Calculated properties

Task: estimate the GGA-PBEsol result for GeSi2N4 (P21/m, #11) ([010] axis strained uniaxially by +2%).
Answer: longest distance from Ge to its first shell of neighbours 1.852 Å and mean transverse strain -0.392 %